DFT results

Crystal; Symmetry; Case; measured; Method; Remark; Result
SiGe; R-3m, No. 166; -; -; DFT-LDA; -; V/N 20.6 A^3/atom
alpha-quartz SiO2; P3221; -; formation enthalpy = -217.5 kcal/mol (α-quartz, rotating-bomb calorimetry); PBE+D4; doubtful: it includes the strain energy of another functional's geometry; formation energy per atom -2.76 eV atom⁻¹
(110)-oriented AlScN2 surface; P4/mmm, No. 123; 8.7-Å-thick slab; -; DFT (PBEsol); -; electron affinity χ 2.42 eV
cubic RbCdF3; Pm-3m; neutral Rb vacancy, 40-atom cell; -; DFT-LDA; -; "calculated largest eigenvalue gap in the neighborhood of the Fermi level 3.090 eV; calculated energy separation between the highest filled and lowest empty states 0.000 eV"
NbTaAl2O8; Cm, No. 8; -; -; MACE-MPA-0+D3(BJ) (machine-learned potential); -; incompressibility 173 GPa
InB2N3; R-3c, No. 167; freestanding sheet, 3 monolayers; -; PBE+D2; -; electron affinity χ 3.29 eV
Li3Cl2I; I4/mmm; (100) surface, 3.9 Å film; -; LAK; doubtful: it includes the strain energy of another functional's geometry; surface energy σ 0.16 J/m^2
(110)-oriented zinc blende gallium monoarsenide surface; -; 4.1-Å-thick slab; ionisation energy = 5.47 eV (single crystal, (110) face, cleaved surface, photoelectric yield spectra); revPBE+D3; -; IP 5.04 eV
Cd3SSeTe; P3m1, No. 156; neutral cadmium interstitial (Cd_i), 24-atom cell, chemical potentials of the pure elements; -; SevenNet-0 (machine-learned potential); -; E_f 0.92 eV
(110)-oriented PbYPSe surface; P4/mmm, No. 123; 5.9-Å-thick slab; -; DFT (PBE); -; "average nearest-neighbor distance 2.804 Å; film thickness measured between the outermost atomic centers 3.248 Å; smallest interatomic separation 2.640 Å"
MnP-type NiSi; Pnma; (001) surface, 11.2 Å film; -; DFT (r2SCAN); -; near-Fermi-level density of states (DOS, window half-width ≈ 0.2 eV) 0.346 states/eV per atom
(010)-oriented In2BrI surface; Amm2, No. 38; 11.6-Å-thick slab; -; DFT (PBEsol); -; IP 4.95 eV
InSnO3Br; Pmmm; Bi substituting for Sn, 1 in 4; -; PET-MAD-S 1.6 (machine-learned potential); -; ΔE_sub 1.63 eV
PdHfSi; Pnma, No. 62; tin atom occupying a silicon lattice site (SnSi), site fraction 1/8; -; DFT (PBEsol); -; "unit-cell edge length a 6.568 Å; b 3.892 Å; unit-cell parameter c 7.576 Å; mean dopant-site bond length (CN = 9) 2.757 Å; ΔV/V (per-atom volumes) 2.590 %"
Zr2HfSe6; P-31m, No. 162; -; -; DFT-LDA; -; V/N 23.9 A^3/atom
(11-20)-oriented gallium monoselenide surface; P6_3/mmc, No. 194; 13.4-Å-thick slab; -; PW91; -; surface energy σ 0.30 J/m^2
(100)-oriented C49 titanium disilicide surface; Cmcm, No. 63; 7.0-Å-thick slab; TiSi2 (Fddd): work function = 4 eV (approximate mid-value of reported values); DFT (PBEsol); -; E_vac − E_F 4.34 eV
(010)-oriented Be4Mg2P3N surface; Cm, No. 8; 5.3-Å-thick slab; -; HSE06@PBE; -; calculated direct gap E_g,dir 1.520 eV
MoSeTe; P-6m2; Bi substituting for Mo (next to 6 Se), 1 in 8; -; SevenNet-l3i5 (machine-learned potential); doubtful: it includes the strain energy of another functional's geometry; ΔE_sub 3.06 eV
Cs2TiBrICl4; I4mm; (100) surface, 11.1 Å film; -; B3LYP; -; electron affinity χ 4.14 eV
GaInNAs; R3m, No. 160; neutral indium-on-arsenic antisite defect (InAs), cell size N_atoms = 28; -; DFT (PBE); -; near-Fermi-level density of states (DOS, window half-width ≈ 0.4 eV) 0.166 states/eV per atom
iron monosulfide; P4/nmm, No. 129; freestanding sheet, 2 monolayers; -; r²SCAN+rVV10; doubtful; E_vac − E_F 4.93 eV
diantimony tritelluride; Pnma, No. 62; freestanding sheet, 2 monolayers; -; HSE06@PBE; -; calculated direct gap E_g,dir 0.973 eV
4H-carborundum; -; boron atom occupying a silicon lattice site (BSi) (site 2 of 2), site fraction 1/16; -; PBE+D3; -; ΔE_sub 2.39 eV
Ga3PAs2; Imm2; -; -; DFT (PBE); doubtful: it includes the strain energy of another functional's geometry; formation energy per atom -0.35 eV atom⁻¹
MnMg4O5; R-3m, No. 166; -; -; DFT (PBE); -; largest on-site spin moment 4.434 Bohr magnetons
Hf2Zr2C3N; R-3m; (11-20) surface, 8.2 Å film; -; DFT (PBEsol); -; E_vac − E_F 3.48 eV
Al3PAsSb; P3m1, No. 156; -; -; DFT (PBE); -; V/N 24.7 A^3/atom
InAlSc3N5; P2/m, No. 10; -; -; DFT (PBE); doubtful: it includes the strain energy of another functional's geometry; Sc3In2N5–Sc3Al2N5 mixing energy (R-3m endmembers as reference) 44.67 meV per atom
rutile TiO2; P42/mnm; (100) surface, 4.6 Å film; bulk TiO2 (rutile, P42/mnm): smallest direct gap = 3.2 eV; revPBE; -; calculated direct gap E_g,dir 3.245 eV
CuAuSn; I4/mmm; -; -; DFT (r2SCAN); -; near-Fermi-level density of states (DOS, window half-width ≈ 0.2 eV) 0.282 states/eV per atom
ScAgBr4; R-3m, No. 166; -; -; PBE+D3(BJ); -; "unit-cell edge length a 3.821 Å; unit-cell parameter c 36.39 Å"